Within rev-vdW-DF2, solid Ti(C4H9Se)2(C5H5)2 (C4H9Se has SMILES CC(C)(C)[Se-]) (molecular solid with C2/c symmetry, 2-formula-unit primitive cell, idealized ordered version of a disordered crystal) is found to have a mean r(Ti–Se) of 2.551 angstrom, a mean r(Ti–C) of 2.398 angstrom, a closest intermolecular H···H contact of 2.13 angstrom, a nearest C–H distance between neighboring molecules of 2.84 angstrom and a closest intermolecular C···C contact of 3.52 angstrom.